Within GFN1-xTB (tight binding), GeSi2 in Cm (-0.75% biaxial strain in the (001) plane) is found to have an E(ε) − E(0) of 1.095 meV/atom and an avg. in-plane stress (+ = tension) of -1.025 GPa. Within SevenNet-l3i5 (machine-learned potential), CGeSi4 in No. 44 (-3% uniaxial strain along [100]) (remark: doubtful: it relaxed to a cell whose proportions differ from the given one's by over 8%) is found to have an E(ε) − E(0) of 5.603 meV/atom and an axial stress under uniaxial loading (tensile positive) of -3.397 GPa. PbSiGe6 in No. 38 (+1.6% uniaxial strain along [010], other dimensions held) was studied in DFT (PBEsol), where its E(ε) − E(0) equals 2.428 meV/atom and its axial stress under uniaxial loading (tensile positive) equals 1.632 GPa. Within rigid-ion Morse (force field), Zr2SrBaO6 in No. 123 (+2% biaxial strain in the (001) plane) is found to have an E(ε) − E(0) of 14.55 meV/atom and an avg. in-plane stress (+ = tension) of 7.576 GPa. AlInCu2Se4 in No. 82 (+3% uniaxial strain along [100], other dimensions held) was studied in DFT (PBE) (remark: doubtful: it includes the strain energy of another functional's geometry), where its E(ε) − E(0) equals -8.457 meV/atom. Within DFT (PBE), Be10ZnCdO12 in P1 (+3% biaxial strain in the (010) plane, other dimensions held) is found to have an E(ε) − E(0) of 17.43 meV/atom and an avg. in-plane stress (+ = tension) of 10.94 GPa. t-zirconia (-3% biaxial strain in the (100) plane) was studied in DFT (PBE), where its E(ε) − E(0) equals 18.88 meV/atom and its avg. in-plane stress (+ = tension) equals -8.943 GPa. Pd4PtCo4Fe3 in No. 25 (-1.5% biaxial strain in the (010) plane) was studied in EAM (force field), where its E(ε) − E(0) equals 3.253 meV/atom and its avg. in-plane stress (+ = tension) equals -2.780 GPa. dihafnium nitride in No. 136 (+2.4% biaxial strain in the (001) plane) was studied in SevenNet-l3i5 (machine-learned potential), where its E(ε) − E(0) equals 15.01 meV/atom and its avg. in-plane stress (+ = tension) equals 6.281 GPa. Within DFT (PBE), a sheet of Sn2SSe (+3.2% uniaxial strain in its plane, at right angles to a shortest lattice vector, other dimensions held) is found to have an E(ε) − E(0) of 1.528 meV/atom and a uniaxial stress (tension positive) of 0.821 N/m. MgCd2S2Se in P3m1 (-2.4% biaxial strain in the (11-20) plane) was studied in MACE-MPA-0 (machine-learned potential), where its E(ε) − E(0) equals 6.772 meV/atom and its avg. in-plane stress (+ = tension) equals -1.691 GPa. Within rigid-ion Morse (force field), B1 magnesium oxide (+2.4% biaxial strain in the (111) plane) is found to have an E(ε) − E(0) of 11.09 meV/atom and an avg. in-plane stress (+ = tension) of 7.469 GPa. Within PET-MAD-S 1.6 (machine-learned potential), Rb4HCl3 in No. 123 (-1% biaxial strain in the (100) plane) is found to have an E(ε) − E(0) of 0.666 meV/atom and an avg. in-plane stress (+ = tension) of -0.307 GPa. Mo3WS6Se2 in No. 6 (+1% uniaxial strain along [010]) was studied in PET-OMat-S+D3(BJ) (machine-learned potential), where its E(ε) − E(0) equals 1.058 meV/atom and its axial stress under uniaxial loading (tensile positive) equals 1.830 GPa. Ti2ZrSr3O9 in No. 123 (+2% biaxial strain in the (110) plane, other dimensions held) was studied in DFT (PBEsol), where its E(ε) − E(0) equals 11.88 meV/atom and its avg. in-plane stress (+ = tension) equals 7.548 GPa. CdMg4O5 in I-4m2 (-2.4% biaxial strain in the (001) plane) was studied in PET-OMat-S (machine-learned potential), where its E(ε) − E(0) equals 5.183 meV/atom and its avg. in-plane stress (+ = tension) equals -2.777 GPa. MgCd3Zn2Te6 in P3m1 (+2% biaxial strain in the (0001) plane) was studied in SevenNet-l3i5+D3(BJ) (machine-learned potential), where its E(ε) − E(0) equals 5.489 meV/atom and its avg. in-plane stress (+ = tension) equals 1.320 GPa. PbAl2ZrO6 in Imm2 (-4.5% biaxial strain in the (010) plane, other dimensions held) was studied in DFT (PBEsol), where its E(ε) − E(0) equals 67.40 meV/atom and its avg. in-plane stress (+ = tension) equals -25.44 GPa. W2Ta in No. 69 (-1.2% uniaxial strain along [001]) was studied in EAM (force field), where its E(ε) − E(0) equals 2.414 meV/atom and its axial stress under uniaxial loading (tensile positive) equals -3.901 GPa. Within SevenNet-l3i5 (machine-learned potential), AlCeGe in No. 109 (+3% uniaxial strain along [100]) is found to have an E(ε) − E(0) of 4.564 meV/atom and an axial stress under uniaxial loading (tensile positive) of 2.243 GPa. Within MACE-MPA-0 (machine-learned potential), SnGe2SiO8 in Pmmm (-1.5% biaxial strain in the (001) plane) is found to have an E(ε) − E(0) of 9.188 meV/atom and an avg. in-plane stress (+ = tension) of -10.09 GPa. Within revPBE, rutile titanium dioxide (+1% biaxial strain in the (001) plane, other dimensions held) is found to have an E(ε) − E(0) of 2.539 meV/atom and an avg. in-plane stress (+ = tension) of 3.643 GPa. Within PET-OMAD-S (machine-learned potential), lithium osmate in No. 167 (-1.5% biaxial strain in the (0001) plane) is found to have an E(ε) − E(0) of 3.903 meV/atom and an avg. in-plane stress (+ = tension) of -4.378 GPa. Within GFN1-xTB (tight binding), SnSi4Ge5 in I-4m2 (+1.5% biaxial strain in the (001) plane) is found to have an E(ε) − E(0) of 3.362 meV/atom and an avg. in-plane stress (+ = tension) of 1.478 GPa.